Calculated properties

At the SCAN level, Ni₂PtFe₃ (Cmmm, #65) shows a net magnetic moment μ of 1.72 Bohr magnetons per atom.

According to PBEsol, B₄N₂PAs (Cm, #8) has a minimum optical phonon frequency ω_min at the Γ point (imaginary modes negative) of 162.5 cm-1.